Computed values

| compound | functional | work of separation [J/m²] | shortest nearest-neighbour distance across the interface [Å] | Φ(NbAu2) − Φ(Pt6Si5) [eV] |
|---|---|---|---|---|
| P21/m Pt6Si5(001) covered by P6/mmm NbAu2(10-10) | r2SCAN+rVV10 | 4.05 | 2.61 | -1.09 |